We ran TASK on a Ga dangling bond with three N back-bonds where Si replaces the Ga, near the Si$_3$N$_4$/Al$_{0.25}$Ga$_{0.75}$N interface on the polar faces (in Al$_{0.25}$Ga$_{0.75}$N, 0.6 Å from the metal-polar Al$_{0.25}$Ga$_{0.75}$N(0001)/Si$_3$N$_4$ interface (no. 1)) (remark: one site in one model; the same calculation in HSE06 missed its lab check) and found that its E(+1/0) − E$_V$, with E$_V$ of Al$_{0.25}$Ga$_{0.75}$N is 2.24 eV.
We ran RPBE//r2SCAN+rVV10 on the reaction PCl3(g) → PCl2* + Cl* (dissociative adsorption) at two bonded surface atoms (bare Ge and bare Ge) on otherwise H-terminated Ge(110) (lateral cell area of 1.36 nm²) (remark: not checked against measurements) and found that its adsorption energy of the reactant before it reacts (negative values mean binding) is 0.37 eV and its reaction energy ΔE, separated reactants → product is -0.97 eV.
When a Ga atom (bonded to 4 O; 3.88 Å from the defect) at an O vacancy holding two H (charge 0; as two H on metals; the missing O was bonded to 3 In and 1 Ga; nearest metals Ga at 1.9 Å, In at 2.3 Å, In at 2.4 Å, In at 2.8 Å and Zn at 3.3 Å) in InGaZnO$_4$ (amorphous, low density, 5.53 g/cm³) is calculated with HSE06 on r2SCAN geometries (remark: such values missed their lab check; a learned potential made the glass; includes a lasting rearrangement of the glass), the C_Q(⁷¹Ga) is 21.9 MHz.
When the gas-phase reaction InCp + HCl = InCl + CpH is calculated with transition-state theory with Eckart tunneling on r2SCAN-D4//ωB97X-D3(BJ) (remark: the same calculation in ωB97M-V missed its lab check on rates), the log10 of the bimolecular rate constant in cm³/(molecule·s) at 100 °C (high-pressure limit) is -15.6, the log10 of the bimolecular rate constant in cm³/(molecule·s) at 200 °C (high-pressure limit) is -15.0, the log10 of the bimolecular rate constant in cm³/(molecule·s) at 300 °C (high-pressure limit) is -14.6 and the log10 of the bimolecular rate constant in cm³/(molecule·s) at 400 °C (high-pressure limit) is -14.2.
When a complex of an O vacancy and an O vacancy in α-Al$_2$O$_3$ (spin magnetic moments of 1 and 0 μB in charge states +1 and 0, respectively) is calculated with DD-r2SCAN, the generalized coordinate change ΔQ, charge states +1/0 is 1.56 amu^½ Å and the ΔR$_{max}$ between charge states +1 and 0 is 0.14 Å.
When interstitial O near the interface of SiO2 on the polar faces of 4H-SiC (model 3) (1.0 Å into the amorphous SiO2 from interface 1, the Si face, (0001), of 4H-SiC against SiO2, bonded to 2 Si at charge 0, bonded to 2 Si at charge -2) is calculated with hybrid DFT (HSE06) (remark: one site in one model; its rebonding leaves an atom further out short of a bond; the defect moves or rebonds away from this site; this method missed its lab check), the C$\bar{1}$3 Fermi contact hyperfine constant A$_{iso}$ of the most spin-polarized atom, charge state -1 is 87.1 MHz.
We ran PBEsol on rescaled r2SCAN geometries on a freestanding 4.09 nm (110) film of WSi$_2$ (space group #139) (18-layer slab) (remark: this method missed its lab check on elements' work functions) and found that its work function is 4.37 eV.
We ran HSE06 on r2SCAN geometries on a Zn atom (bonded to 4 O; to 5 O without the defect; 2.14 Å from the defect) at an O vacancy (charge 0; the missing O was bonded to 1 Ga and 2 Zn; nearest metals Ga at 1.5 Å, Zn at 1.8 Å, Zn at 2.1 Å, Ga at 2.8 Å and Ga at 3.3 Å) in amorphous Ga-Zn oxide (Ga:Zn = 1:1) (remark: such values missed their lab check; a learned potential made the glass) and found that its QCC C_Q for Zn-67 is 11.9 MHz.
We ran DD-r2SCAN on Si-site Zn in 4H-SiC (at a hexagonal (h) Si lattice site, total spin moment 3 μB in the +1 charge state and 2 μB in the 0 charge state) (remark: the spin is unsure; such values missed their lab check) and found that its PL FWHM (0 K, electron capture, initial charge +1) is 0.33 eV.
We ran PBE0-D3(BJ) on r2SCAN+rVV10 geometries on the reaction Ga-O + HF → Ga-F + H-O of one molecule with one Ga-O bond in amorphous Ga2O3 (at one 1.9 Å bond picked as typical, with the attacked Ga bonded to 4 O, and the leaving O to 3 Ga at angles of 101° and 137° to the bond) (remark: a learned potential made the glass) and found that its calculated band gap E$_g$ at Γ of the pristine host (no molecule present) is 4.52 eV.
We ran RPBE//rev-vdW-DF2 on the reaction HI* + O* → OH* + I* on Mo(110) precovered with 10.7 O per nm² (1.12 nm² cell) (remark: not checked against measurements; the layer has a lower arrangement that the search missed) and found that its ΔE$_{rxn}$ (species adsorbed separately) is -0.97 eV.
When substitutional Ru_Al at the coincidence boundary between NiAl (110) and two graphene sheets (1 solute atom/1.04 nm², supercell matching 9:20 surface cells, rotation θ = 30°, ε(graphene) = 0.8%, -1.2%) is calculated with r2SCAN+rVV10 (remark: the same calculation in r2SCAN missed its lab check; an idealized interface, with no sites tried inside the graphene), the Rice-Wang change in work of separation per solute atom, solute on the NiAl fracture surface (negative if embrittling) is 0.01 eV and the segregation-induced change in W$_{sep}$ per unit area (solute staying on the NiAl fracture surface) is 0.00 J/m^2.
We ran r2SCAN+rVV10 on a 3-atom Co cluster on bare RuO2(110) (lowest form found, unreacted with the surface) (remark: this method missed its lab check; rests on an intact structure that is metastable against reacting with the surface; the slab's magnetism may be an artefact) and found that its energy released per atom when isolated adatoms aggregate into the cluster (positive if exothermic) is 0.22 eV.
When a complex of an O vacancy and interstitial H in polar orthorhombic HfO$_2$ (space group #29) (charge -3, at a 3-fold site of O, C1 symmetry, local vibrational mode: the 3rd highest of 3) is calculated with RPBE at r2SCAN's lattice (remark: the structure may be metastable in r2SCAN), the ν$_{harm}$ is 840 cm^-1.
We ran optB86b-vdW on PtSSe(Se-Pt-S)/SnS$_2$ on sliding AbC AcB → AbC BaC, PtSSe on top and its atoms listed from the bottom (stacking listed bottom to top, anions in uppercase, layers strained to a common in-plane lattice constant) (remark: not checked against measurements; sensitive to the choice of valence shells) and found that its interlayer binding energy in AbC AcB stacking is 20.97 meV/Å^2, its energy barrier to interlayer sliding away from AbC AcB stacking is 23.22 meV per unit cell, its areal energy barrier to sliding, leaving the AbC AcB stacking configuration is 2.017 meV/Å^2, its energy barrier to interlayer sliding away from AbC BaC stacking is 10.54 meV per unit cell and its maximum lateral shear stress between the layers, starting from AbC AcB stacking is 417 MPa.
When H at an interstitial site in amorphous In-W-Zn oxide (In:W:Zn = 3:1:2 at. ratio) (charge state +1, present as –OH, cation shell of O: In (2.15 Å), W (2.17 Å), In (2.63 Å), second O neighbor of H at 1.88 Å) is calculated with DFT (r2SCAN) (remark: a learned potential made the glass; this method's wavenumbers just missed their lab check), the O-H stretching mode frequency (harmonic) is 3405 cm^-1, the O–H bond distance is 0.982 Å and the net charge on H by Bader partitioning is 0.62 e.
When an O atom (bonded to 2 Si at 1.64 to 1.65 Å with an angle of 144°; 3.6 Å from the defect's centre; 2.4 Å into the amorphous SiO2 from the Si/SiO2 interface at the channel's lower face) at an O vacancy (charge 0; 0.2 Å into the Si from the Si/SiO2 interface at the channel's lower face) in a stack of HfO$_2$-on-SiO$_2$ dielectric stack on the (001) surface of silicon is calculated with r2SCAN ΔSCF on HSE06 geometries (remark: atoms' shifts narrowly missed their lab check; one small model of the interface), the E$_B$(O 1s) − mean E$_B$(O 1s, interior of defect-free a-SiO$_2$ on the upper channel face) is 0.10 eV.
We ran optB86b-vdW on r2SCAN geometries on diffusion of interstitial Zn in Mo$_3$Si (space group #223) (remark: not checked against measurements) and found that its migration energy for three-dimensional diffusion is 1.06 eV and its formation energy of the highest transition state for Zn migration, referenced to bulk Zn is 6.86 eV.
We ran HSE06-D3//r2SCAN+rVV10 on WF6 adsorbed on fluorinated rutile GeO2(110), with 5.6 terminal F and 5.6 bridging F per nm² (coverage 0.93 per nm², intact) (remark: not checked against measurements; depends on the slab's thickness) and found that its adsorption energy (negative if bound) is -0.37 eV.
We ran DFT (r2SCAN) on a complex of Si-site P and a Si vacancy in zinc-blende SiGe (alloy with ordered site occupancy, spin-only moment 1 μ_B at charge state 0, 2 μ_B at charge state -1) (remark: the spin is unsure; the same atoms are lower as another defect; such barriers missed their lab check, and real ones can be far lower) and found that its activation barrier for capture of an electron at charge 0, Marcus model is 0.56 eV and its ΔE$_b$ for h⁺ capture (Marcus), initial charge state -1 is 0.22 eV.
We ran r2SCAN+rVV10 on the band of the wag of CH2 bonded to C and N (mixed with the twist of CH2 bonded to C and N; 2 modes per cell) at the reacting site after the step O-SiMe3* + SiH2(NEt2)2 → O-SiH2(NEt2)* + SiMe3(NEt2) (earlier: SiMe3(NMe2) binds at O-H and loses NMe2 as HNMe2) on α-cristobalite SiO$_2$(101) surface with 4.9 single silanol groups per nm² (A$_{cell}$ = 1.6 nm²) (remark: not checked against measurements; the product may have lower forms) and found that its surface-normal component of the infrared intensity per cell is 3.6 km/mol.
When a complex of Zr-site La and interstitial H in monoclinic ZrO$_2$ (charge -1, spin 1/2, about C1 symmetry, nucleus: Zr with 7 O at 2.06 to 2.28 Å, 3.58 Å from the atom with the most spin) is calculated with r2SCAN on HSE06 geometries (remark: this charge is never the stable one), the net spin within the atom's Voronoi cell is 0.017 electrons.
When pyridine adsorbed on hydroxylated tetragonal SrTiO3(001), SrO-ended, with 3.3 OH that bridge two Sr and 3.3 lattice OH per nm² (molecularly adsorbed at 0.83 per nm²) is calculated with r2SCAN+rVV10 (remark: the real surface's reconstruction is left out; the surface is metastable, as it has a lower form), the shortest interfacial N-Sr bond, adsorbate N to substrate Sr is 2.83 Å.
We ran harmonic transition-state theory on optB88-vdW//rev-vdW-DF2 on NiCl$_2$* + Si* → NiCl* + SiCl* on Ni(111) (remark: the same calculation in rev-vdW-DF2 missed its lab check on barriers; the saddle is only one stage's, and another may be higher; a lower minimum lies just before the saddle; DFT didn't follow the whole path) and found that its log10 of the forward rate coefficient in s⁻¹ per surface site at 200 °C, for unit coverages of the reactants is 10.6, its log10 of the forward rate coefficient in s⁻¹ per surface site at 300 °C, for unit coverages of the reactants is 11.0 and its log10 of the forward rate coefficient in s⁻¹ per surface site at 400 °C, for unit coverages of the reactants is 11.2.
When a shorted ferroelectric capacitor with P4mm PbTiO$_3$(001) meeting the terminal Co plane of CoAl(001) at both interfaces (16 cation planes thick, ending in TiO2 below and PbO above, CsCl-type CoAl strained to fit the film, abrupt single-domain model, polarized toward the top interface, at the interface that the polarization points toward) is calculated with r2SCAN+rVV10 (remark: not checked against measurements), the 2D density of O(film)···Co(electrode) close contacts is 6.6 per nm², the shortest distance from a film oxygen atom to an electrode cobalt atom is 2.08 Å, the average O(film)–Co(electrode) bond length is 2.08 Å, the 2D density of Pb(film)···Co(electrode) close contacts is 6.6 per nm², the shortest distance from a film lead atom to an electrode cobalt atom is 2.37 Å and the average Pb(film)–Co(electrode) bond length is 2.37 Å.
When an O atom (bonded to 1 In, 1 Ga and 2 Zn; 3.10 Å from the defect) at interstitial H (charge +1; as a hydroxyl; nearest metals Ga at 2.2 Å, Ga at 2.4 Å, Zn at 2.5 Å, In at 3.0 Å and In at 3.0 Å) in amorphous oxide with a metal composition of In:Ga:Zn = 3:2:1 is calculated with DFT (r2SCAN) (remark: not checked against measurements; a learned potential made the glass; without the cell's charged background, about 0.2 eV higher per unit of positive charge; with the core hole its sign may differ), the initial-state oxygen 1s core-electron binding energy minus its mean value in the film without defects is 0.58 eV and the change in the atom's initial-state O 1s binding energy on introducing the defect is 0.04 eV.
We ran HSE06 + one-dimensional multiphonon theory on La-site vanadium in A-type La$_2$O$_3$ (spin magnetic moments of 1 and 0 μB in charge states +3 and +2, respectively) (remark: the host also self-traps holes; such values missed their lab check badly, and real capture can be far faster) and found that its direct NMP hole capture cross section, 300 K, charge state +2 is 1.2e-19 cm², its direct NMP hole capture cross section, 150 K, charge state +2 is 4.1e-21 cm², its direct NMP hole capture cross section, 450 K, charge state +2 is 5.8e-19 cm², its direct multiphonon rate coefficient for hole capture at room temperature into the defect with initial charge q = +2 is 9.4e-13 cm³/s and its E$_a$ of the hole-capture cross-section σ$_p$(T) around 300 K (initial charge state q = +2) is 0.11 eV.
When (111) cleavage of AlN (space group #216) (cleaved between atomic layers 1.89 Å apart, one surface Al-terminated and the other N-terminated) is calculated with DFT (r2SCAN) (remark: may depend on the slab's thickness), the rigid separation energy in the large-separation limit is 8.281 J/m^2.
When the reaction Si-H* + B(OEt)3 → Si-B(OEt)2* + EtOH (ligand exchange on a hydrogen-ended surface) on Si(100)-(2×1), with one H on each dimer atom (1.18 nm² cell) is calculated with transition-state theory on rev-vdW-DF2//r2SCAN+rVV10 (remark: not checked against measurements), the base-10 logarithm of the forward reaction rate constant (s⁻¹) from the adsorbed complex at 100 °C is -12.3, the base-10 logarithm of the forward reaction rate constant (s⁻¹) from the adsorbed complex at 200 °C is -6.9, the base-10 logarithm of the forward reaction rate constant (s⁻¹) from the adsorbed complex at 300 °C is -3.5 and the base-10 logarithm of the forward reaction rate constant (s⁻¹) from the adsorbed complex at 400 °C is -1.0.
We ran RPBE//r2SCAN+rVV10 on the reaction Hf* + 4 F* + 3 Si(CH3)3(OCH3)(g) → HfF(OCH3)3(g) + 3 SiF(CH3)3(g) at the added Hf atom (originally bonded to 6 F) on HfF$_4$(100) carrying one additional HfF$_4$ formula unit (A = 1.52 nm² per surface cell) (remark: r2SCAN+rVV10 missed its lab check on which materials etch) and found that its overall reaction energy, normalized per atom removed is -0.49 eV.
We ran r2SCAN+rVV10 on a C atom (bonded to H and C, and to Si and Ti of the surface; one of 2 alike) of intact adsorbed C2H2 on bare C54-TiSi2(001) (coverage 0.64 per nm²) (remark: the thin slab distorts; the surface is metastable, as it has a lower form) and found that its d_C-H is 1.09 Å, its r(C-C) is 1.39 Å, its C–Si(surf) bond length is 1.86 Å, its C–Ti(surf) bond length is 2.34 Å and its height along the surface normal, measured from the adsorbate-free slab's topmost heavy atom is 1.6 Å.
When adsorbed CH$_2$C(CH$_2$)NH on the Al/Cu-terminated (001) facet of the η2 phase of CuAl (lattice parameters a > c > b) is calculated with rev-vdW-DF2, the net atoms-in-molecules (AIM) charge of the adsorbate is -1.53 e, the work function change upon adsorption at one adsorbate per 1.23 nm² is -0.11 eV and the wavenumber of the stiffest harmonic adsorbate mode is 3324 cm^-1.